{"compound": "CuAl2-type Mn2B", "experimental value": "a = 5.148, c = 4.208 Å (CuAl2 type, X-ray diffraction)", "method": "DFT (PBEsol)", "unit-cell edge length a [Å]": 5.011, "lattice parameter c [Å]": 4.072}
{"compound": "Sc5Si3", "space_group": "P63/mcm", "experimental value": "a = 7.861, c = 5.812 Å (Mn5Si3 type)", "method": "DFT (PBEsol)", "unit-cell edge length a [Å]": 7.826, "lattice parameter c [Å]": 5.751}